We ran HSE06 on interstitial H in amorphous Ga2O3 (remark: a learned potential made the glass; not checked against measurements; in r2SCAN it would probably ionise first at some sites) and found that its spread (1σ) over sites in the smallest single-hop diffusion barrier of H among the cations, charge state -1 is 0.47 eV.

We ran DD-PBE0 on hydrogen interstitial in low-density a-InGaZnO4 with a density of 5.53 g cm⁻³ (remark: a learned potential made the glass; not checked against measurements; only 11 of 32 sites gave a value; in r2SCAN it would probably ionise first at some sites; a larger cell would probably lower r2SCAN's barrier at some sites) and found that its SD over sites of the lowest one-hop barrier from H on a metal to a hydroxyl, charge state -1 is 0.34 eV.

We ran HISS on an H-occupied O vacancy in amorphous Ga-Zn oxide with Ga:Zn = 1:2 (remark: a learned potential made the glass; not checked against measurements) and found that its SD over sites of the lowest one-hop barrier from H on a metal to a hydroxyl, charge state +1 is 0.27 eV and its spread (1σ) over sites in the smallest single-hop diffusion barrier of H among the cations, charge state +1 is 0.80 eV.

We ran HSE06 (relaxed in HSE06) on an O vacancy occupied by two H in amorphous In-Ga-Zn oxide with In:Ga:Zn = 4:2:3 (remark: a learned potential made the glass; not checked against measurements; in r2SCAN it would probably ionise first at some sites; a larger cell would probably lower r2SCAN's barrier at most sites) and found that its site-to-site spread (1σ) in the lowest elementary-step reaction barrier from two metal-coordinated H to H2 at charge 0 is 0.32 eV.

When interstitial H in amorphous In-Ga-Zn oxide (In:Ga:Zn = 1:1:2) is calculated with HSE06 (relaxed in HSE06) (remark: a learned potential made the glass; not checked against measurements), the standard deviation over sites of the lowest single-hop barrier for proton transfer to another O, charge +1 is 0.24 eV.

We ran HSE06 (relaxed in HSE06) on an O vacancy holding two H in amorphous In-Ga oxide (In:Ga = 1:2) (remark: a learned potential made the glass; not checked against measurements) and found that its spread (1σ) over sites in the smallest single-hop diffusion barrier of H among the cations, charge state 0 is 0.42 eV.

When interstitial H in amorphous In-Ga-Zn oxide (In:Ga:Zn = 1:4:1) is calculated with HSE06 (relaxed in HSE06) (remark: a learned potential made the glass; not checked against measurements), the standard deviation over sites of the lowest single-hop barrier for proton transfer to another O, charge +1 is 0.25 eV.

We ran HSE06 (relaxed in HSE06) on an H-occupied O vacancy in amorphous In-Zn oxide with In:Zn = 1:2 (remark: a learned potential made the glass; not checked against measurements; in r2SCAN it would probably ionise first at some sites) and found that its SD over sites of the lowest one-hop barrier from H on a metal to a hydroxyl, charge state +1 is 0.47 eV and its spread (1σ) over sites in the smallest single-hop diffusion barrier of H among the cations, charge state +1 is 0.70 eV.

When an O vacancy occupied by two H in amorphous In-Ga-Zn oxide with In:Ga:Zn = 1:3:6 is calculated with HISS (remark: a learned potential made the glass; not checked against measurements), the standard deviation across sites of the minimum single-step activation energy for 2 M–H → M–H + OH (M = metal, q = 0) is 0.49 eV and the spread (1σ) over sites in the smallest single-hop diffusion barrier of H among the cations, charge state 0 is 0.31 eV.

When amorphous indium gallium zinc oxide (In:Ga:Zn = 2:1:2 in atomic ratio) with interstitial hydrogen is calculated with HSE06 (relaxed in HSE06) (remark: a learned potential made the glass; not checked against measurements; only 4 of 28 sites gave a value; in r2SCAN it would probably ionise first at some sites; a larger cell would probably lower r2SCAN's barrier at most sites), the SD over sites of the lowest one-hop barrier from H on a metal to a hydroxyl, charge state -1 is 0.22 eV.

We ran HISS on O-site vacancy in 5:1 In:Zn amorphous oxide (cation atomic ratio) (remark: a learned potential made the glass; not checked against measurements) and found that its σ over sites of the lowest single-hop barrier for vacancy migration, charge +2 is 0.33 eV.

When an O vacancy with two H inside, in amorphous InGaO (cation ratio In:Ga = 2:1) is calculated with r²SCAN (remark: a learned potential made the glass; not checked against measurements; only 4 of 8 sites gave a value; in r2SCAN it would probably ionise first at some sites), the standard deviation across sites of the minimum single-step activation energy for 2 M–H → M–H + OH (M = metal, q = 0) is 0.30 eV.

We ran DD-PBE0 on O-site vacancy in 1:3 In:Zn amorphous oxide (cation atomic ratio) (remark: a learned potential made the glass; not checked against measurements; only 14 of 28 sites gave a value; in r2SCAN it would probably ionise first at most sites; a larger cell would probably lower r2SCAN's barrier at most sites) and found that its σ over sites of the lowest single-hop barrier for vacancy migration, charge 0 is 0.53 eV.

We ran HSE06 (relaxed in HSE06) on one H substituting for O in amorphous In-Ga-Zn oxide (In:Ga:Zn = 1:1:4) (remark: a learned potential made the glass; not checked against measurements; in r2SCAN it would probably ionise first at some sites) and found that its SD over sites of the lowest one-hop barrier from H on a metal to a hydroxyl, charge state +1 is 0.19 eV and its spread (1σ) over sites in the smallest single-hop diffusion barrier of H among the cations, charge state +1 is 0.65 eV.

We ran HISS on interstitial H in amorphous In-Ga oxide (In:Ga = 1:5) (remark: a learned potential made the glass; not checked against measurements; a larger cell would probably lower r2SCAN's barrier at some sites) and found that its SD over sites of the lowest one-hop barrier from H on a metal to a hydroxyl, charge state -1 is 0.33 eV.

When an O vacancy with two H inside, in amorphous InZnO (cation ratio In:Zn = 1:5) is calculated with HSE06 (remark: a learned potential made the glass; not checked against measurements; a larger cell would probably lower r2SCAN's barrier at most sites), the standard deviation across sites of the minimum single-step activation energy for 2 M–H → M–H + OH (M = metal, q = 0) is 0.36 eV.

When amorphous indium gallium zinc oxide (In:Ga:Zn = 2:1:1 in atomic ratio) with interstitial hydrogen is calculated with r²SCAN (remark: a learned potential made the glass; not checked against measurements; in r2SCAN it would probably ionise first at some sites), the spread (1σ) over sites in the smallest single-hop diffusion barrier of H among the cations, charge state -1 is 0.27 eV.

We ran r²SCAN on an O vacancy occupied by two H in amorphous In-Ga-Zn oxide with In:Ga:Zn = 5:1:6 (remark: a learned potential made the glass; not checked against measurements) and found that its spread (1σ) over sites in the smallest single-hop diffusion barrier of H among the cations, charge state 0 is 0.46 eV.

When an O vacancy with two H inside, in amorphous InGaO (cation ratio In:Ga = 3:1) is calculated with HISS (remark: a learned potential made the glass; not checked against measurements; in r2SCAN it would probably ionise first at some sites; a larger cell would probably lower r2SCAN's barrier at most sites), the standard deviation across sites of the minimum single-step activation energy for 2 M–H → M–H + OH (M = metal, q = 0) is 0.39 eV.

We ran HSE06 on substitutional hydrogen on an oxygen site (H_O) in amorphous In2O3 (remark: a learned potential made the glass; not checked against measurements; in r2SCAN it would probably ionise first at most sites) and found that its spread (1σ) over sites in the smallest single-hop diffusion barrier of H among the cations, charge state +1 is 0.61 eV.

When amorphous gallium zinc oxide (Ga:Zn = 5:1 in atomic ratio) with interstitial hydrogen is calculated with DD-PBE0 (remark: a learned potential made the glass; not checked against measurements), the standard deviation over sites of the lowest single-hop barrier for proton transfer to another O, charge +1 is 0.24 eV, the spread (1σ) over sites in the smallest single-hop diffusion barrier of H among the cations, charge state -1 is 0.35 eV and the SD over sites of the lowest one-hop barrier from H on a metal to a hydroxyl, charge state -1 is 0.35 eV.

We ran HSE06 on an H-occupied O vacancy in amorphous In-Zn oxide with In:Zn = 2:1 (remark: a learned potential made the glass; not checked against measurements; in r2SCAN it would probably ionise first at some sites) and found that its SD over sites of the lowest one-hop barrier from H on a metal to a hydroxyl, charge state +1 is 0.36 eV and its spread (1σ) over sites in the smallest single-hop diffusion barrier of H among the cations, charge state +1 is 0.44 eV.

When amorphous indium gallium zinc oxide (In:Ga:Zn = 3:1:2 in atomic ratio) with interstitial hydrogen is calculated with HISS (remark: a learned potential made the glass; not checked against measurements), the standard deviation over sites of the lowest single-hop barrier for proton transfer to another O, charge +1 is 0.25 eV.

When one H substituting for O in amorphous In-Ga-Zn oxide (In:Ga:Zn = 3:1:1) is calculated with HISS (remark: a learned potential made the glass; not checked against measurements; in r2SCAN it would probably ionise first at some sites), the SD over sites of the lowest one-hop barrier from H on a metal to a hydroxyl, charge state +1 is 0.42 eV and the spread (1σ) over sites in the smallest single-hop diffusion barrier of H among the cations, charge state +1 is 0.72 eV.

We ran HSE06 (relaxed in HSE06) on interstitial H in amorphous In-Ga-Zn oxide (In:Ga:Zn = 1:2:1) (remark: a learned potential made the glass; not checked against measurements) and found that its standard deviation over sites of the lowest single-hop barrier for proton transfer to another O, charge +1 is 0.29 eV.

When amorphous indium zinc oxide (In:Zn = 1:1 in atomic ratio) with interstitial hydrogen is calculated with HISS (remark: a learned potential made the glass; not checked against measurements; in r2SCAN it would probably ionise first at some sites; a larger cell would probably lower r2SCAN's barrier at some sites), the spread (1σ) over sites in the smallest single-hop diffusion barrier of H among the cations, charge state -1 is 0.46 eV.

When one H substituting for O in amorphous In-Ga-Zn oxide (In:Ga:Zn = 1:3:2) is calculated with DD-PBE0 (remark: a learned potential made the glass; not checked against measurements), the SD over sites of the lowest one-hop barrier from H on a metal to a hydroxyl, charge state +1 is 0.22 eV and the spread (1σ) over sites in the smallest single-hop diffusion barrier of H among the cations, charge state +1 is 0.83 eV.

When amorphous gallium zinc oxide (Ga:Zn = 1:5 in atomic ratio) with interstitial hydrogen is calculated with HSE06 (remark: a learned potential made the glass; not checked against measurements; a larger cell would probably lower r2SCAN's barrier at most sites), the SD over sites of the lowest one-hop barrier from H on a metal to a hydroxyl, charge state -1 is 0.25 eV.

We ran r²SCAN on amorphous indium gallium zinc oxide (In:Ga:Zn = 10:1:1 in atomic ratio) with interstitial hydrogen (remark: a learned potential made the glass; not checked against measurements; in r2SCAN it would probably ionise first at some sites) and found that its spread (1σ) over sites in the smallest single-hop diffusion barrier of H among the cations, charge state -1 is 0.44 eV.

When one H substituting for O in amorphous In-Ga-Zn oxide (In:Ga:Zn = 2:3:1) is calculated with DD-PBE0 (remark: a learned potential made the glass; not checked against measurements; in r2SCAN it would probably ionise first at some sites), the SD over sites of the lowest one-hop barrier from H on a metal to a hydroxyl, charge state +1 is 0.35 eV and the spread (1σ) over sites in the smallest single-hop diffusion barrier of H among the cations, charge state +1 is 0.61 eV.